Computed values

K2Mg3SnP4 (C222) / optB88-vdW (remark: doubtful: it includes the strain energy of another functional's geometry) / E_form -0.60 eV atom⁻¹